DFT results

When the initial uptake of MoCl5 after the inhibitor p-toluidine (100 Pa; a layer with a one-molecule gap in each cell wherever it stays) on bare molybdenum(110) versus amorphous SiO₂, OH coverage 4.1 nm⁻² (precursor pressure at the surface 10 Pa) is calculated with transition-state theory on rev-vdW-DF2//r2SCAN+rVV10 (no better than guessing on published processes) (remark: this method missed its lab check on sticking probabilities; first steps on ideal surfaces, not a film's selectivity; one patch of a glass that a learned potential made; the slab has a lower form; this approach missed its lab check on selectivity; uptake on Mo(110) may be too high; uptake on SiO2 may be too low), the log10 of the relative uptake rate on Mo(110) versus SiO₂ at 250 °C is 2.0, the log10 of the relative uptake rate on Mo(110) versus SiO₂ at 400 °C is 2.5 and the log10 of the relative uptake rate on Mo(110) versus SiO₂ at 550 °C is 2.8.